DFT (LDA) run on cadmium diarsenide (No. 98), under uniaxial strain of +1.6% in the [001] direction, other dimensions fixed (remark: doubtful: the gap is so narrow that the bands may be crossed or inverted) finished: calculated lowest direct band-gap energy E_dir = 0.748 eV
HISS run on ordered In₀.₅Ga₀.₅S₀.₅Se₀.₅ (No. 186), under +2.25% shear between [11̄00] and [0001] finished: calculated lowest direct band-gap energy E_dir = 2.010 eV